Simulation summary

With optB88-vdW, we obtain for BaCaV2O6 (P-6m2, no. 187) a calculated E_g of 0.00 eV.
Calculations on CuInSn2 (P-3m1, no. 164) with PET-OMat-S (machine-learned potential) yield an elastic constant C44 of 17.42 GPa, a VRH Poisson's ratio of 0.365, an aggregate compressional wave velocity V_P of 2.891 km/s, a speed of sound (shear waves, polycrystal) of 1.332 km/s and an elastic-constant Debye temperature T_D of 154.0 K.
Calculations on Ba2MnVO6 (P4/mmm) with MACE-MPA-0 (machine-learned potential) yield a bulk modulus B_0 of 119 GPa.
Calculations on NaMgBi (P4/nmm) with r²SCAN yield a G_Hill of 15.63 GPa, a modulus of elasticity (Hill average) of 39.16 GPa, an elastic constant C11 of 62.74 GPa, an elastic constant C12 of 4.78 GPa and an elastic constant C13 of 13.57 GPa.